Computed values

Calculations on a thin film exposing the (112̄0) face of As₂MgSn (about 9 Å thick (on the ordered crystal's own axes), with P for the outermost As) with hybrid DFT (HSE06) yield an EA of 4.42 eV.